WC predicts that FeNi5As (P4/mmm) has a net magnetization of 0.7 Bohr magnetons per atom. PBEsol gives a neutral missing Be atom (VBe) in Cu$_{2}$BeCl$_{4}$ (I$\bar{4}$2m) (periodic cell with 35 atoms) a M$_{tot}$ per cell of 1.929 Bohr magnetons and a largest on-site spin moment of 0.158 Bohr magnetons. r2SCAN gives C-site P (P$_{\mathrm{C}}$) (next to 3 Ta and 3 V) in V$_{2}$Ta$_{3}$C$_{5}$ (C2/m) (site fraction 1/15) an electronic density of states near the Fermi level (within about 0.4 eV) of 0.349 states/eV per atom. r2SCAN gives Nb-site W (W$_{\mathrm{Nb}}$) (14-fold site) in VNb$_{8}$ (I4/mmm) (4.17% W-doped) a length of lattice vector a of 9.807 Å, a c of 3.266 Å, an average distance from the impurity site to the 14 nearest atoms of 2.986 Å and a change in average atomic volume of -0.390 %. rVV10 gives neutral Cu at an interstitial site (Cu$_{\mathrm{i}}$) in Zn$_{2}$Sn$_{3}$MgO$_{6}$ (Cm) (24-atom supercell, elemental reference states) (remark: doubtful: a label or description may not fit the structure that was computed) a defect formation energy of 2.4 eV. PBEsol predicts that a (11$\bar{2}$0)-oriented surface of VTiC (R3m) (6.0-Å-thick slab) has a surface energy σ of 3.3 J/m2. PET-OMAD-S (machine-learned potential) gives HgMgTe$_{2}$ (Pmn2$_{1}$) a heat of formation of -0.5 eV/atom. PBEsol predicts that a neutral Cd vacancy (site 2 of 8) in Cd8Se5Te3 (P3m1) (48-atom cell, from the pure elements) has a defect formation energy of 2.1 eV. r2SCAN predicts that the (010) surface of InAl2B2As5 (Cm) (5.6 Å film) has an IP of 5.3 eV. PBEsol gives a neutral missing I atom (VI) (next to 1 I and 3 Sr) in SrI$_{4}$ (P$\bar{1}$) (periodic cell with 30 atoms) a theoretical highest occupied to lowest unoccupied eigenvalue gap of 0.410 eV. MACE-MPA-0 (machine-learned potential) gives a (110)-oriented surface of Cu$_{2}$Ag$_{3}$ (I4/mmm) (4.0-Å-thick slab) a surface energy σ of 0.9 J/m2. r2SCAN gives a neutral missing N atom (VN) (next to 1 Ga and 5 Sc) in GaSc$_{3}$N$_{4}$ (C2/m) (periodic cell with 32 atoms) an average displacement of first-nearest-neighbor atoms away from the defect site of 0.049 Å and a max. displacement of host atoms of 0.248 Å.